Task: estimate the PBEsol (partly with r2SCAN force constants) + T-matrix and Boltzmann transport result for a strontium dopant on a carbon site in 3C-SiC (F-43m) (charge +4, no free-carrier scattering) (remark: the same calculation in r2SCAN missed its lab check on dopants that give free carriers; the defect's scattering is probably a little low; rough, as it's largely extrapolated to long waves; from a small supercell, whose images affect the defect strongly; rough, as an atom is too loosely held to be harmonic).
Answer: lattice thermal conductivity at room temperature for a defect concentration of 1 × 10²¹ cm⁻³ 36.8 W/m-K

Task: estimate the HSE06 (partly with r2SCAN force constants) + T-matrix and Boltzmann transport result for Zr on Zn's site in wurtzite ZnO (P63mc) (charge +2, no free-carrier scattering, 1e20 defects/cm³, averaged over directions) (remark: the same calculation in r2SCAN missed its lab check on dopants that give free carriers; the change in the bonds probably reaches beyond the atoms calculated).
Answer: lattice thermal conductivity κL at room temperature in the mass-only approximation for defect scattering 51.4 W/m-K

Task: estimate the HSE06 (partly with r2SCAN force constants) + T-matrix and Boltzmann transport result for an arsenic dopant on an aluminum site in wurtzite AlN (charge -2, As relaxed off the site, no free-carrier scattering, 1e20 defects/cm³, averaged over directions) (remark: the same calculation in r2SCAN missed its lab check on dopants that give free carriers; from a small supercell, whose images affect the defect strongly).
Answer: lattice thermal conductivity κL at room temperature in the mass-only approximation for defect scattering 182 W/m-K

Q: What does HSE06 (partly with r2SCAN force constants) + T-matrix and Boltzmann transport give for an aluminum dopant on a germanium site in argutite (GeO2) (charge -1, no free-carrier scattering, averaged over directions) (remark: the same calculation in r2SCAN missed its lab check on dopants that give free carriers; the defect's scattering is probably a little low)?
A: The lattice thermal conductivity κL (300 K, 1e17 defects/cm³) is 52.5 W/m-K, the phononic thermal conductivity at room temperature with 1 × 10¹⁸ defects per cubic centimeter is 52.4 W/m-K, the phonon contribution to the thermal conductivity at room temperature with 1 × 10¹⁹ defects per cm³ is 52.0 W/m-K, the phononic thermal conductivity at room temperature with 1 × 10²⁰ defects per cubic centimeter is 48.9 W/m-K and the lattice thermal conductivity at room temperature for a defect concentration of 1 × 10²¹ cm⁻³ is 35.4 W/m-K.

Q: What does PBEsol (partly with r2SCAN force constants) + T-matrix and Boltzmann transport give for a silver dopant on a gallium site in alpha-GaN (charge -2, no free-carrier scattering, 1e20 defects/cm³, averaged over directions) (remark: the same calculation in r2SCAN missed its lab check on dopants that give free carriers)?
A: The lattice thermal conductivity κL at room temperature in the mass-only approximation for defect scattering is 172 W/m-K.

Task: estimate the PBEsol (partly with r2SCAN force constants) + T-matrix and Boltzmann transport result for Zr on Ga's site in zinc-blende GaP (F-43m) (charge +1, no free-carrier scattering) (remark: the same calculation in r2SCAN missed its lab check on dopants that give free carriers; the defect's scattering is probably a little low; from a small supercell, whose images affect the defect strongly).
Answer: lattice thermal conductivity κL (300 K, 1e17 defects/cm³) 96.1 W/m-K, phononic thermal conductivity at room temperature with 1 × 10¹⁸ defects per cubic centimeter 90.1 W/m-K, phonon contribution to the thermal conductivity at room temperature with 1 × 10¹⁹ defects per cm³ 65.6 W/m-K, phononic thermal conductivity at room temperature with 1 × 10²⁰ defects per cubic centimeter 33.6 W/m-K and lattice thermal conductivity at room temperature for a defect concentration of 1 × 10²¹ cm⁻³ 13.5 W/m-K

Q: What does HSE06 (partly with r2SCAN force constants) + T-matrix and Boltzmann transport give for a substitutional platinum dopant in diamond-cubic Ge (neutral, 1e20 defects/cm³) (remark: the same calculation in r2SCAN missed its lab check; rough, as its electronic state depends on the k-points; rough, as an atom is too loosely held to be harmonic; the force constants are rough)?
A: The phonon thermal conductivity kph at room temperature for a Casimir length of 20 nm is 6.07 W/m-K, the phonon thermal conductivity kph at room temperature for a Casimir length of 100 nm is 10.4 W/m-K and the phonon thermal conductivity kph at room temperature for a Casimir length of 1000 nm is 13.8 W/m-K.

Task: estimate the HSE06 (partly with r2SCAN force constants) + T-matrix and Boltzmann transport result for a nitrogen dopant on an arsenic site in zincblende BAs (neutral) (remark: the same calculation in r2SCAN missed its lab check).
Answer: lattice thermal conductivity κL (300 K, 1e17 defects/cm³) 1600 W/m-K, phononic thermal conductivity at room temperature with 1 × 10¹⁸ defects per cubic centimeter 1400 W/m-K, phonon contribution to the thermal conductivity at room temperature with 1 × 10¹⁹ defects per cm³ 733 W/m-K, phononic thermal conductivity at room temperature with 1 × 10²⁰ defects per cubic centimeter 235 W/m-K and lattice thermal conductivity at room temperature for a defect concentration of 1 × 10²¹ cm⁻³ 86.0 W/m-K

Q: What does HSE06 (partly with r2SCAN force constants) + T-matrix and Boltzmann transport give for hydrogen in an interstitial position in zincblende InAs (F-43m) (charge +1, no free-carrier scattering) (remark: the same calculation in r2SCAN missed its lab check on dopants that give free carriers; the defect's scattering is probably a little low; rough, as an atom is too loosely held to be harmonic)?
A: The lattice thermal conductivity κL (300 K, 1e17 defects/cm³) is 27.2 W/m-K, the phononic thermal conductivity at room temperature with 1 × 10¹⁸ defects per cubic centimeter is 26.6 W/m-K, the phonon contribution to the thermal conductivity at room temperature with 1 × 10¹⁹ defects per cm³ is 22.6 W/m-K, the phononic thermal conductivity at room temperature with 1 × 10²⁰ defects per cubic centimeter is 13.6 W/m-K and the lattice thermal conductivity at room temperature for a defect concentration of 1 × 10²¹ cm⁻³ is 5.94 W/m-K.

Q: What does PBEsol (partly with r2SCAN force constants) + T-matrix and Boltzmann transport give for Pt on Si's site in β-Si3N4 (P63/m) (charge -4, Pt relaxed off the site, no free-carrier scattering, 1e20 defects/cm³, averaged over directions) (remark: the same calculation in r2SCAN missed its lab check on dopants that give free carriers; the defect's scattering is probably a little low; this method makes the pure crystal's conductivity far too high)?
A: The phonon thermal conductivity kph at room temperature for a Casimir length of 20 nm is 13.0 W/m-K, the phonon thermal conductivity kph at room temperature for a Casimir length of 100 nm is 19.9 W/m-K and the phonon thermal conductivity kph at room temperature for a Casimir length of 1000 nm is 26.0 W/m-K.

Task: estimate the r2SCAN + T-matrix and Boltzmann transport result for Zn on Al's site in α-Al2O3 (R-3c) (charge -1, no free-carrier scattering, averaged over directions) (remark: this method missed its lab check on dopants that give free carriers; the defect's scattering is probably a little low).
Answer: lattice thermal conductivity κL (300 K, 1e17 defects/cm³) 39.5 W/m-K, phononic thermal conductivity at room temperature with 1 × 10¹⁸ defects per cubic centimeter 39.4 W/m-K, phonon contribution to the thermal conductivity at room temperature with 1 × 10¹⁹ defects per cm³ 38.2 W/m-K, phononic thermal conductivity at room temperature with 1 × 10²⁰ defects per cubic centimeter 31.6 W/m-K and lattice thermal conductivity at room temperature for a defect concentration of 1 × 10²¹ cm⁻³ 18.2 W/m-K

Task: estimate the PBEsol (partly with r2SCAN force constants) + T-matrix and Boltzmann transport result for Cl on C's site in C (Fd-3m) (charge +2, 1 unpaired electron, no free-carrier scattering, 1e20 defects/cm³) (remark: the same calculation in r2SCAN missed its lab check on dopants that give free carriers; leaves out scattering by the defect's spin or reorientation; from a small supercell, whose images affect the defect strongly; the force constants are rough).
Answer: phonon thermal conductivity kph at room temperature for a Casimir length of 20 nm 59.6 W/m-K, phonon thermal conductivity kph at room temperature for a Casimir length of 100 nm 141 W/m-K and phonon thermal conductivity kph at room temperature for a Casimir length of 1000 nm 232 W/m-K

Q: What does PBEsol (partly with r2SCAN force constants) + T-matrix and Boltzmann transport give for an aluminum dopant on a tin site in rutile SnO2 (P42/mnm) (charge -1, no free-carrier scattering, 1e20 defects/cm³) (remark: the same calculation in r2SCAN missed its lab check on dopants that give free carriers; the defect's scattering is probably a little low)?
A: The κL (⊥ c, 300 K) is 28.0 W/m-K and the κL ∥ c at room temperature is 39.0 W/m-K.

Q: What does r2SCAN + T-matrix and Boltzmann transport give for a fluorine dopant on an oxygen site in corundum-type Ga2O3 (charge +1, no free-carrier scattering, 1e20 defects/cm³, averaged over directions) (remark: this method missed its lab check on dopants that give free carriers)?
A: The lattice thermal conductivity κL at room temperature in the mass-only approximation for defect scattering is 16.3 W/m-K.

Q: What does r2SCAN + T-matrix and Boltzmann transport give for a calcium dopant on an indium site in bixbyite In2O3 (Ia-3) (C2-symmetric In site, charge -1, no free-carrier scattering, 1e20 defects/cm³) (remark: this method missed its lab check on dopants that give free carriers; the defect's scattering is probably a little low)?
A: The phonon thermal conductivity kph at room temperature for a Casimir length of 20 nm is 3.66 W/m-K, the phonon thermal conductivity kph at room temperature for a Casimir length of 100 nm is 6.13 W/m-K and the phonon thermal conductivity kph at room temperature for a Casimir length of 1000 nm is 10.3 W/m-K.

Q: What does r2SCAN + Boltzmann transport (3- and 4-phonon and isotope scattering) give for zincblende AlP (F-43m) (remark: only informally compared with measurements)?
A: The phonon thermal conductivity kph at room temperature for a Casimir length of 20 nm is 14.5 W/m-K, the phonon thermal conductivity kph at room temperature for a Casimir length of 100 nm is 37.4 W/m-K and the phonon thermal conductivity kph at room temperature for a Casimir length of 1000 nm is 76.1 W/m-K.

Task: estimate the r2SCAN + T-matrix and Boltzmann transport result for a germanium dopant on a boron site in zincblende BN (charge +1, no free-carrier scattering, 1e20 defects/cm³) (remark: this method missed its lab check on dopants that give free carriers; the defect's scattering is probably a little low).
Answer: phonon thermal conductivity kph at room temperature for a Casimir length of 20 nm 56.5 W/m-K, phonon thermal conductivity kph at room temperature for a Casimir length of 100 nm 136 W/m-K and phonon thermal conductivity kph at room temperature for a Casimir length of 1000 nm 229 W/m-K

Task: estimate the r2SCAN + T-matrix and Boltzmann transport result for a chromium dopant on a magnesium site in B1 MgO (charge +1, 3 unpaired electrons, no free-carrier scattering) (remark: this method missed its lab check on dopants that give free carriers; the defect's scattering is probably a little low; leaves out scattering by the defect's spin or reorientation).
Answer: lattice thermal conductivity κL (300 K, 1e17 defects/cm³) 53.8 W/m-K, phononic thermal conductivity at room temperature with 1 × 10¹⁸ defects per cubic centimeter 53.7 W/m-K, phonon contribution to the thermal conductivity at room temperature with 1 × 10¹⁹ defects per cm³ 53.2 W/m-K, phononic thermal conductivity at room temperature with 1 × 10²⁰ defects per cubic centimeter 48.8 W/m-K and lattice thermal conductivity at room temperature for a defect concentration of 1 × 10²¹ cm⁻³ 32.5 W/m-K

Task: estimate the HSE06 (partly with r2SCAN force constants) + T-matrix and Boltzmann transport result for a chromium dopant on a gallium site in ZnInGaO4 (R3m) (ordered model, charge +1, 2 unpaired electrons, no free-carrier scattering, 1e20 defects/cm³) (remark: the same calculation in r2SCAN missed its lab check on dopants that give free carriers; the defect's scattering is probably a little low; leaves out scattering by the defect's spin or reorientation; the real, disordered material conducts heat much less well).
Answer: κL (⊥ c, 300 K) 27.0 W/m-K and κL ∥ c at room temperature 19.2 W/m-K

Task: estimate the HSE06 (partly with r2SCAN force constants) + T-matrix and Boltzmann transport result for a phosphorus dopant on a beryllium site in bromellite (BeO) (charge +3, no free-carrier scattering, 1e20 defects/cm³) (remark: the same calculation in r2SCAN missed its lab check on dopants that give free carriers; the defect's scattering is probably a little low; from a small supercell, whose images affect the defect strongly; the force constants are rough).
Answer: κL (⊥ c, 300 K) 149 W/m-K and κL ∥ c at room temperature 149 W/m-K

Q: What does PBEsol (partly with r2SCAN force constants) + T-matrix and Boltzmann transport give for a hafnium dopant on a gallium site in cubic GaAs (charge +1, no free-carrier scattering, 1e20 defects/cm³) (remark: the same calculation in r2SCAN missed its lab check on dopants that give free carriers; the defect's scattering is probably a little low; from a small supercell, whose images affect the defect strongly)?
A: The κL (300 K, defect IFC perturbation only) is 21.3 W/m-K.

Task: estimate the HSE06 (partly with r2SCAN force constants) + T-matrix and Boltzmann transport result for an oxygen dopant on an arsenic site in zincblende AlAs (charge -1, O relaxed off the site, no free-carrier scattering) (remark: the same calculation in r2SCAN missed its lab check on dopants that give free carriers; the defect's scattering is probably a little low).
Answer: lattice thermal conductivity κL (300 K, 1e17 defects/cm³) 99.7 W/m-K, phononic thermal conductivity at room temperature with 1 × 10¹⁸ defects per cubic centimeter 95.9 W/m-K, phonon contribution to the thermal conductivity at room temperature with 1 × 10¹⁹ defects per cm³ 72.5 W/m-K, phononic thermal conductivity at room temperature with 1 × 10²⁰ defects per cubic centimeter 29.8 W/m-K and lattice thermal conductivity at room temperature for a defect concentration of 1 × 10²¹ cm⁻³ 9.46 W/m-K

Task: estimate the r2SCAN + Boltzmann transport (3- and 4-phonon scattering) result for diamond cubic Si (Fd-3m) (remark: only informally compared with measurements).
Answer: phonon thermal conductivity of the isotopically pure crystal at room temperature 175 W/m-K

Q: What does HSE06 (partly with r2SCAN force constants) + T-matrix and Boltzmann transport give for a copper dopant on an aluminum site in AlSb (F-43m) (charge -2, no free-carrier scattering, 1e20 defects/cm³) (remark: the same calculation in r2SCAN missed its lab check on dopants that give free carriers)?
A: The lattice thermal conductivity κL at room temperature in the mass-only approximation for defect scattering is 55.1 W/m-K.

Q: What does r2SCAN + T-matrix and Boltzmann transport give for H on P's site in zinc-blende InP (F-43m) (neutral, H relaxed off the site, like an interstitial beside a vacancy) (remark: this method missed its lab check)?
A: The lattice thermal conductivity κL (300 K, 1e17 defects/cm³) is 63.4 W/m-K, the phononic thermal conductivity at room temperature with 1 × 10¹⁸ defects per cubic centimeter is 57.7 W/m-K, the phonon contribution to the thermal conductivity at room temperature with 1 × 10¹⁹ defects per cm³ is 38.2 W/m-K, the phononic thermal conductivity at room temperature with 1 × 10²⁰ defects per cubic centimeter is 17.5 W/m-K and the lattice thermal conductivity at room temperature for a defect concentration of 1 × 10²¹ cm⁻³ is 7.19 W/m-K.